With B3LYP-D4/C-PCM with no outer waters, we obtain for the [MoO2(C6H4O2)(C6H5O2)(H2O)]⁻ anion in water (distorted octahedral, singlet, ligand bound by 3 phenolic O, protonated at phenolic O; ligand, in any protonation state: catecholate) a shortest bond length from Mo to the ligand's phenolic O of 1.926 Å, a longest bond length from Mo to the ligand's phenolic O of 2.117 Å, a minimum Mo–O(oxo) distance of 1.717 Å, a longest Mo–oxo distance of 1.723 Å and a Mo–O distance to the aqua ligand of 2.492 Å.